## P-3m1 TiTe2(0001)/P6_3/mmc MoTe2(0001)
r²SCAN+rVV10 results
remark: this method failed a lab check: work of separation
W_sep: 0.301 J m⁻²

## Imma Zn2SnO4(100) [spinel (110)]/P4_2/nmc ZrO2(100)
r²SCAN+rVV10 results
W_sep: 2.06 J m⁻²
shortest interatomic distance across the interface: 1.99 Å
interface dipole (ID): 1.52 eV

## P6_3/mmc Ta4AlC3(0001)/R-3c Al2O3(0001), fit 2
r²SCAN+rVV10 with HSE06 band edges results
remark: this method failed a lab check: a barrier's change between two metals on one substrate
electron barrier height: 4.15 eV
hole barrier height: 4.05 eV

## F-43m CdSe(110)/P2_1/m HfS3(001)
r²SCAN+rVV10 results
W_sep: 0.231 J m⁻²
shortest interatomic distance across the interface: 3.51 Å
interface dipole (ID): 0.180 eV

## R-3m Ti8C5(01-15) on P63mc AlN(10-10)
r²SCAN+rVV10 results
remark: this method failed a lab check: work of separation
W_sep: 3.22 J m⁻²

## Ta4Ni4B3 (P-6m2), (11-20) surface, no spin
DFT-r2SCAN results
specific surface energy: 2.51 J m⁻²

## Pm-3m ScF3(110)/R-3c AlF3(10-14)
r²SCAN+rVV10 results
W_sep: 1.58 J m⁻²
shortest interatomic distance across the interface: 1.79 Å
interface dipole (ID): -1.26 eV

## F-43m ZnTe(110) on a Fm-3m CsF(110) substrate, fit 3
r²SCAN+rVV10 with HSE06 band edges results
valence band offset (ZnTe relative to CsF): 4.96 eV
conduction band offset (ZnTe relative to CsF): -0.348 eV

## Mn5Co4B2 (I4_1/amd, no. 141)
DFT-r2SCAN results
bulk modulus K: 195 GPa

## Fm-3m NaCl(100)/I-42d AgGaS2(110), fit 2
r²SCAN+rVV10 results
W_sep: 0.311 J m⁻²
shortest interatomic distance across the interface: 2.44 Å
interface dipole (ID): -1.15 eV

## P21/c Ag2SiS3(001) on F-43m AlP(110)
r²SCAN+rVV10 results
W_sep: 0.624 J m⁻²
shortest interatomic distance across the interface: 2.36 Å
interface dipole (ID): -0.169 eV

## Hf8CoSi3 (P422, no. 89)
DFT-r2SCAN results
shear modulus: 77 GPa
E: 195 GPa